Simulation summary

[r2SCAN+U] rhombohedral Li2TiV3O8 [R-3m, rhombohedral]: 3d orbital population per Ti atom (occupied states) = 1.9, occupied Ti 3d band center relative to the Fermi level = -5.23 eV, 3d orbital population per V atom (occupied states) = 3.1, occupied V 3d band center relative to the Fermi level = -3.13 eV, 2p orbital population per O atom (occupied states) = 5.0, occupied O 2p band center relative to the Fermi level = -4.49 eV
[r2SCAN+rVV10] triclinic La6OsI10 [P-1, triclinic]: 5p orbital population per I atom (occupied states) = 5.3, occupied I 5p band centre relative to the VBM = -4.02 eV